First-principles data

H-terminated Si(110) (one H per surface Si atom), etch step (*Si)(*SiH)2SiH + HBr(g) → (*Si)(*SiH)SiHBr + *SiH2 (HBr breaking the Si-Si chain bond), 1.25 nm² cell by r2SCAN+rVV10 → Si–Br distance of the newly created bond at the product geometry 2.26 Å, Si–H distance of the newly created bond at the product geometry 1.49 Å